Simulation summary

| Formula | Space group | System | Theory | Remark | Lattice thermal conductivity within one 100 nm grain (a) [W/(m K)] | Lattice thermal conductivity within one 100 nm grain (b) [W/(m K)] | Lattice thermal conductivity within one 100 nm grain (c) [W/(m K)] |
|---|---|---|---|---|---|---|---|
| Ag3Mg2PtO6 | #12 | calculated at 300 K | r2SCAN | metallic, and in good metals electrons carry most of the heat; the lattice part leaves out scattering by electrons, so may be too high | 7.3 | 6.4 | 11 |
| BaFe2(SeO3)4 | P2/c | at 300 K | r2SCAN+U | - | 1.1 | 1.5 | 1.0 |
| Zn2Si2AsP3 | C2 | at 300 K | r2SCAN | - | 6.7 | 6.3 | 6.7 |
| Rb2CoO3 | #64 | calculated at 300 K | r2SCAN+U | - | 1.8 | 0.85 | 1.1 |